Calculated properties

Q: What does PET-OMat-S+D3(BJ) (machine-learned potential) give for a neutral S-on-Br antisite defect in antimony sulfobromide (Pnma) (24-atom cell, from the pure elements)?
A: The ΔEf is 1.54 eV.

Task: estimate the PBE+D3(BJ) result for a two-dimensional (2D) nanosheet of BiSbSe2Te (R3m) (3 layers).
Answer: nearest-neighbor distance averaged over all atoms 2.904 Å, vertical height h between the lowest and highest atoms 26.47 Å and average spacing between neighboring layers 9.624 Å

Q: What does PBE give for Zn5S2Se2Te (I-4m2) (remark: without LO-TO splitting)?
A: The top zone-centre optical mode is 290 cm^-1.

Task: estimate the PBEsol result for the (010) face of AlBN2 (Cm) (6.8 Å film).
Answer: theoretical band gap 1.89 eV

Q: What does MACE-MPA-0 (machine-learned potential) give for CdBiS2I (C2/m)?
A: The modulus of rigidity (Hill average) is 13.89 GPa, the VRH Young's modulus is 35.40 GPa, the maximum zone-centre vibrational frequency of the computational cell is 303.9 cm^-1, the Poisson's ratio from the Hill-averaged bulk and shear moduli is 0.275, the longitudinal sound velocity vl (polycrystalline) is 2.731 km s⁻¹ and the transverse elastic wave velocity in the polycrystal is 1.522 km s⁻¹.

Task: estimate the HSE06@PBE result for the (11-20) face of InAlPSb (R3m) (4.3 Å film).
Answer: theoretical smallest direct gap 2.437 eV

Task: estimate the PBE+D3(BJ) result for a neutral missing S atom (site 3 of 3) in HfZrS3Se (Pm) (24-atom cell).
Answer: mean radial shift ⟨Δr⟩ of the defect's first neighbours (negative if inward) 0.341 Å and largest displacement of a host atom 0.347 Å

Q: What does HSE06@PBE give for niobium oxyphosphate (P4/nmm)?
A: The theoretical band gap is 5.36 eV.

Q: What does PBE give for Ag replacing Zn in chalcopyrite-type zinc tin antimonide (25% Ag)?
A: The theoretical HOMO-LUMO gap is 0.000 eV.

Task: estimate the PBE+D3(BJ) result for the (110) face of SnSeS (Imma) (10.8 Å film) (remark: doubtful: it includes the strain energy of another functional's geometry).
Answer: surface energy per unit area 0.46 J m-2

Q: What does AM05 give for Cl replacing S (next to 2 Nb and 1 Ti) in TiNbS4 (Cmmm) (1 in 16)?
A: The D(E) averaged from about 0.4 eV below to about 0.4 eV above EF is 0.423 states/eV per atom.

Task: estimate the rVV10 result for Ge2As2Te5 (P-3m1).
Answer: theoretical widest band gap in the vicinity of the Fermi level 0.349 eV and theoretical HOMO-LUMO gap 0.349 eV